Calculated properties

We ran rev-vdW-DF2//r2SCAN+rVV10 on the etch step F(g) → F (on the site's own Sn), with none of the surface's bonds parted (the first reaction of F• near the Sn-Si back bond of (*Si)2SnF2; once the site has reacted with 1 F2; Sn in place of the reacting Si atom) on Si(100)-(2×1):F with one F on each dimer atom (surface area of 1.18 nm² per cell) (remark: not checked against measurements; its electronic state is in doubt) and found that its E(product) − E(separated reactants) is -3.52 eV.

We ran r²SCAN on one impact of a neutral 25 eV O atom on SiO2 (amorphous, 1.4 free OH/nm²) (incidence along the surface normal, lateral distance 0.34 Å to the O atom 0.6 Å below the top and 1.46 Å to the Si atom 1.2 Å below the top, slab temperature 0 K, at peak projectile force) (remark: not checked against measurements; one trajectory, not a mean; a learned potential made the glass) and found that its potential energy U, with U = 0 for the slab at rest and the projectile infinitely far away is 10.71 eV.

We ran harmonic transition-state theory on optB88-vdW//rev-vdW-DF2 on H loss from Co(CH2CHCH2)(CO)3* to give Co(CH2CHCH)(CO)3* and H* on the Si-terminated (111) facet of CoSi2 already carrying 6.1 I adatoms per nm² (in-plane cell area 1.49 nm²) (remark: the same calculation in rev-vdW-DF2 missed its lab check on clean surfaces' barriers; the barrier may be far too high, as the path may not begin at the reactant's lowest pose; the layer rearranges into a higher form than its reference, and a lower one may exist; the search may have missed a lower arrangement of the layer; may be too fast, as any rise to the separated fragments isn't counted) and found that its decadic logarithm of the forward rate coefficient in s⁻¹ at 200 °C is -5.3, its decadic logarithm of the forward rate coefficient in s⁻¹ at 300 °C is -2.2, its decadic logarithm of the forward rate coefficient in s⁻¹ at 400 °C is 0.0 and its log10 of the reactive sticking coefficient at 300 °C, neglecting site blocking by the layer is -14.6.

We ran LAK on r2SCAN geometries on an O atom (bonded to 1 In, 1 Ga and 2 Zn; 3.27 Å from the defect) at an O vacancy with one H 3.4 Å away (charge -1; as H on metal; the missing O was bonded to 1 Ga and 2 Zn; the metals nearest to the vacant site are Zn at 1.6 Å, Zn at 1.7 Å, Zn at 2.1 Å, Zn at 2.2 Å and Zn at 3.3 Å) in amorphous 1:1:4 indium-gallium-zinc oxide (remark: such values missed their lab check; a learned potential made the glass; it may ionize in a larger cell; metals trap two of the electrons, and in HSE06 such forms are almost never as stable as charge +1; includes a lasting rearrangement of the glass; the sign means little, as η is near 1) and found that its oxygen-17 quadrupolar coupling C_Q is -3.08 MHz.

When initially clean ZrN(100) after adsorption of 14.3 Br atoms per nm² (surface area of 0.84 nm² per cell) is calculated with RPBE//r2SCAN+rVV10 (remark: a rebuilt layer, which a real surface needn't reach; its electronic state is in doubt), the WF is 5.08 eV and the work function shift with respect to the unmodified surface is 2.95 eV.

When the gas-phase dissociative ionization e⁻ + Sn(hmds)(OH) → Sn(OH) + hmds⁺ (rearranged) + 2 e⁻ (hmds: bis(trimethylsilyl)amido) is calculated with PBE0-D3(BJ)//ωB97X-D3(BJ) (remark: not checked against measurements), the reaction threshold energy from thermochemistry at 0 K is 9.03 eV.

We ran HISS on Sn on Ga's site next to a vacancy of Ga in InGaZnO4 (space group P2/m) (with its cations ordered, net spin 2 μB at charge 0 and 1 μB at charge -1) (remark: one charge is never the lowest (negative U); the spin is unsure) and found that its configuration-coordinate difference ΔQ between the q = 0 and q = -1 equilibrium geometries is 3.69 amu^½ Å and its largest single-atom relaxation between charge states 0 and -1 is 0.28 angstrom.

When an O atom (bonded to 2 In and 2 Zn; 2.04 Å from the defect) at an O vacancy (charge +2; the missing O was bonded to 2 In and 1 Ga; nearest metals In at 1.4 Å, In at 2.5 Å, Zn at 2.9 Å, Ga at 3.0 Å and Zn at 3.3 Å) in amorphous In-Ga-Zn oxide (In:Ga:Zn = 5:1:3) is calculated with LAK on r2SCAN geometries (remark: such values missed their lab check; a learned potential made the glass; includes a lasting rearrangement of the glass), the oxygen-17 quadrupolar coupling C_Q is -1.65 MHz.

We ran RPBE//rev-vdW-DF2 on the reaction SiH3N(CH3)2* → SiH2N(CH3)2* + H* on Co/Si-terminated CoSi(100) precovered with 8.5 Cl per nm² (1.17 nm² cell) (remark: the surface itself rearranges; the layer rearranges into a higher form than its reference, and a lower one may exist; it binds differently on the clean surface) and found that its coverage-induced shift of the transition-state energy from its clean-surface value, both relative to the gas phase is 2.54 eV.

We ran r2SCAN-D4/SMD//B3LYP-D4 on the aqueous oxidation of the Ge-Si bond of GeH(SiH3)2-SiH3 (a cluster model of SiGe) by H2O2 with F⁻ (3 further explicit waters, etchant at 1 mol/L, its parts already together, multistep oxidation) (remark: this method missed its lab check) and found that its Gibbs free energy of the reactant complex relative to the separated reactants at 25 °C is 27.3 kJ/mol, its ΔG‡(TS1) vs. separated reactants (Si–F formation, 25 °C) is 47.8 kJ/mol, its intermediate Gibbs free energy w.r.t. reactants at infinite separation (unbroken bond, 25 °C) is 39.0 kJ/mol, its Gibbs energy of the second transition state relative to the separated reactants (Ge-O forms, Si-O forms, Ge-Si breaks, O-O breaks and H transfer, 25 °C) is 61.6 kJ/mol and its product-complex free energy at 25 °C, referenced to the free reactants is -382.4 kJ/mol.

We ran HSE06 on the germanium-carbon pair (Ge_Al–C_Al) in α-aluminum(III) oxide (space group R-3c) (charge +1, spin 1/2, about C3 symmetry, nucleus: Ge with 6 O at 1.85 to 1.93 Å, part of the defect, 3.6 Å from the atom with the most spin) (remark: the isotropic part lacks core polarization) and found that its ⁷³Ge principal hyperfine coupling constant of smallest magnitude is -0.42 MHz, its ⁷³Ge hyperfine principal value A2 (ordered by magnitude) is -0.42 MHz and its germanium-73 hyperfine interaction along the principal axis of strongest coupling is -0.56 MHz.

When the aqueous half-reaction [WOF(OH)3]⁻ + H2O + H⁺ + e⁻ ⇌ [WF(OH)4(H2O)]⁻ is calculated with ωB97M-V/SMD//B3LYP-D4 with no outer waters (remark: this method missed its lab check; the method's mean absolute error on like measurements is 0.49 V), the standard redox potential (vs. SHE) is -1.18 V.

We ran r2SCAN+rVV10 on the band of the bend of NH bonded to three Hf (the higher in wavenumber of 2 such; one mode per cell) at the reacting site after the step N-H* + HfCl4 → N-HfCl3* + HCl on aminated m-HfO2(001) carrying 3.8 μ2-NH2 and 3.8 μ2-OH per nm² (in-plane cell area of 1.1 nm²) (remark: not checked against measurements; the product may have lower forms) and found that its infrared intensity per cell for polarization perpendicular to the surface is 42 km/mol.

We ran HSE06 on an added S atom (bonded to 1 Si at 2.05 Å; 0.6 Å into the amorphous SiO2 from the interface) at a Si dangling bond (backed by three Si, a model of the Pb1 centre) with added S (charge -1; at the interface) in a stack of SiO2/Si(001) (remark: one small model of the interface) and found that its IAO-derived net atomic charge q(S) in the ground state is -0.66 e.

We ran r²SCAN on Mg at the Rh(111)/β-Si3N4(0001) coincidence interface (preferred interstitial site, one solute in every 1.56 nm², 25:3 surface cells coincident, 30° twist, Si3N4 lattice strained by 2% and 2%) (remark: not checked against measurements; an idealized interface, with no sites tried inside the Si3N4) and found that its solute segregation energy, referenced to a substitutional site in bulk Rh (negative values favour segregation) is -0.92 eV.

When the gas-phase reaction of RuF5 with (CH3)2NNH2 to form Ru(CH3N(CH3)NH)F4 by proton transfer and HF elimination is calculated with r2SCAN-D4//ωB97X-D3(BJ) (remark: the same calculation in ωB97M-V missed its lab check on activation energies), the ΔH‡ (298 K, doublet path, vs. separated reactants) is -137.8 kJ/mol.